DFT results

low quartz (SiO2), substitutional Ge impurity at the Si site, charge -1, spin 1/2, about C1 symmetry, nucleus: O with 1 Si at 1.59 Å and 1 Ge at 1.80 Å, 1.8 Å from the atom with the most spin
functional: hybrid DFT (HSE06)
remark: a lower, rearranged state exists
PAW-sphere p spin population of the atom: 0.020 electrons